First-principles data

compound  system  functional  remark  quadrupole coupling C_Q of ⁶⁷Zn [MHz]  field-gradient asymmetry η
InGaZnO₄ in a low-density amorphous state at 5.24 g/cm³  Zn atom (bonded to 4 O; 3.87 Å from the defect) at interstitial H (charge -1; as a hydroxyl; nearest metals Zn at 2.4 Å, In at 2.6 Å, In at 3.0 Å, Ga at 3.2 Å and Ga at 3.2 Å)  r2SCAN  such values missed their lab check; a learned potential made the glass; metals trap two of the electrons, and in HSE06 such forms are almost never as stable as charge +1; includes a lasting rearrangement of the glass; the sign means little, as η is near 1  25.1  0.92